Simulation summary

formula & space group & method & ΔH$_{f}$ [eV/atom] \\
\hline
Y2Ni3RuGe4 & P-4m2 & DFT-r2SCAN & -0.71 \\